First-principles data

Formula, Symmetry, System, Functional, Remark, Result
"indium gallium oxide (amorphous, 1 In per 5 Ga)", -, "O atom (neighbours Ga at 1.81 Å (which has 5 O), Ga at 1.84 Å (4 O), Ga at 2.31 Å (6 O)), quenched, defect-free, sample ID 2, 1 eV broadening applied, energy calibrant: measured ZnO peak", r2SCAN with a full core hole, not checked against measurements; a learned potential made the glass, "σ_peak (O K-edge absorption, 1st of 2 peaks) 0.97 Mb; oxygen K-edge photoabsorption cross section at peak 2 of 2 1.00 Mb"
bare zinc-blende ZnS(110), -, "surface Zn atom (bonded to 3 S, and to Cl of the adsorbate; 2.2 Å below the adsorbate-free surface's top heavy atom) beside reacted SiCl4 (split into Cl3Si (on S and Zn) and Cl (on Zn)), adsorbed at a surface density of 0.82 × 10¹⁴ per cm²", r2SCAN ΔSCF on r2SCAN+rVV10 geometries, "its lab check passed, but had no case like this; other products may be lower", zinc 2p3/2 core-electron binding energy shift (ΔCEBE) from the same level in the substrate 0.28 eV; initial-state contribution to the substrate-referenced zinc 2p3/2 binding-energy shift 0.13 eV; screening component of the substrate-referenced zinc 2p3/2 binding-energy shift 0.15 eV
rutile titanium dioxide, P42/mnm, "pair made of an Al atom occupying a Ti lattice site and a F atom occupying an O lattice site, charge -1, spin 1/2, about C1 symmetry, nucleus: Ti with 6 O at 1.92 to 2.00 Å, 3.57 Å from the atom with the most spin, mean of 2 alike", DD-PBE0 on HSE06 geometries, "hardly checked against measurements for such a metal; the orbital term is left out, and may be large", dipolar hyperfine constant T for ⁴⁷Ti (A∥ = a_iso + 2T) -0.45 MHz
"indium zinc oxide (amorphous, 1 In per 3 Zn)", -, "O atom (bonded to 3 In and 1 Zn; to 2 In and 2 Zn without the defect; 3.13 Å from the defect) at an O vacancy holding one H (charge +1; as H on metal; the missing O was bonded to 3 In and 1 Zn; nearest metals In at 2.0 Å, In at 2.3 Å, Zn at 2.6 Å, In at 2.7 Å and In at 3.6 Å)", HSE06 on r2SCAN geometries, "such values missed their lab check; a learned potential made the glass; the sign means little, as η is near 1", ¹⁷O quadrupolar coupling constant C_Q -3.10 MHz
2-electron reduction of aqueous [Sn(C6H5O7)(OH)2(H2O)]⁻ to [Sn(C6H5O7)(H2O)]⁻ with uptake of 2 H⁺ and loss of 2 H2O, -, "ligand, in any protonation state: citrate", LC-ωPBE-D3(BJ)/SMD//B3LYP-D4 with no outer waters, the same calculation in ωB97M-V/SMD missed its lab check; the method's mean absolute error on like measurements is 0.44 V, standard reduction potential vs. SHE 0.17 V
the product complex of the gas-phase ligand exchange Cu(iPr-amd) + SiH2I2 → CuI + SiH2IN(C(CH3)(NCH(CH3)2))(CH(CH3)2), -, "singlet; iPr-amd: N,N'-diisopropylacetamidinate", ωB97X-D3(BJ), -, r(Cu–N) of the scissile bond 2.97 Å; Mayer bond order of the reaction's scissile Cu–N bond 0.00; r(Si–I) of the scissile bond 4.24 Å; Mayer bond order of the reaction's scissile Si–I bond 0.02; Cu–I distance (bond formed in the reaction) 2.42 Å; Mayer bond order of the Cu–I bond formed in the reaction 0.89
abstraction reaction Pt(CH3)2(CO)2 + OH → Pt(CH2)(CH3)(CO)2 + H2O in the gas phase, -, -, ωB97M-V//ωB97X-D3(BJ), this method missed its lab check on activation energies, "ΔH‡ (298 K, doublet path, vs. separated reactants) -4.6 kJ/mol"
hydroxylated (-111)-oriented monoclinic HfO2 surface with 2.3 × 10¹⁴ terminal and 2.3 × 10¹⁴ bridging OH per cm², -, "band of the antisymmetric Mo-F stretch of F bonded to Mo (mixed with the Mo-O stretch of OH bonded to Hf and Mo; one mode per cell) at the reacting site after the step O-MoF5* + H2O → O-MoF4(OH)* + HF (earlier: MoF6 binds at O-H and loses F as HF), simulation cell of 1.3 nm²", r2SCAN+rVV10, "not checked against measurements; other bonds also changed, which the equation doesn't show; the product may have lower forms", per-cell infrared absorption intensity for light polarized normal to the surface 1.3 km/mol
rs-Zn0.67Mg0.33O with 16.7 cation% Ca, -, "fully relaxed Zn24Mg16Ca8O48 supercell, one special quasi-random structure", r2SCAN+rVV10, -, cell volume normalized per cation site 20.35 Å³
O vacancy near the interface of nitrided SiO2 on 4H-SiC(11-20), -, "within a-SiO2, 5.3 Å beyond interface 1, first shell of 2 Si", HSE06, one site in one model; this method missed its lab check, "isotropic part of the 29Si hyperfine tensor at the atom with the largest spin, charge state +1 -1153.7 MHz"
bare (110)-oriented W, -, "band of the W-C stretch of CH bonded to two C and W (mixed with the skeletal bend at CH bonded to two C and three W; bend of CH bonded to two C and W; the higher in wavenumber of 2 such; one mode per cell) at the reacting site after the step RuCp2 → Ru(C5H5)* + C5H5*, simulation cell of 1.1 nm²", rev-vdW-DF2, not checked against measurements; the product may have lower forms, per-cell infrared absorption intensity for light polarized normal to the surface 0.0 km/mol
"Si(100)-(2×1), with one I on each dimer atom", -, "etch step F(g) → F (on its neighbour Si), with none of the surface's bonds parted (the first reaction of F• near the Si-Si dimer bond of (*Si)2(*SiI)SiI), 1.18 nm² cell", rev-vdW-DF2//r2SCAN+rVV10, r2SCAN+rVV10 missed its lab check on barriers; a barrierless path may exist; a higher saddle may lie on the way; another bond may react more easily; includes the strain of a crowded layer; its electronic state is in doubt; semilocal DFT tends to lower or remove radicals' barriers; the etchant has already bound at the start; the path was followed in a higher electronic state; the saddle may be that of another motion, "forward activation energy, relative to the initial state (IS) 0.29 eV"